Computed values

Within r2SCAN, S substituting for F (site 4 of 4) in GaAl2F9 (space group Cmmm) (1 in 18) is found to have a total spin moment per cell of 1 Bohr magnetons and a max. atomic spin moment m_s of 0.564 Bohr magnetons.
Within PBEsol, magnesium-site manganese in Mg2VBr6 (space group P-31m, No. 162) (1 in 6) is found to have a total spin moment per cell of 14 Bohr magnetons and a max. atomic spin moment m_s of 4.357 Bohr magnetons.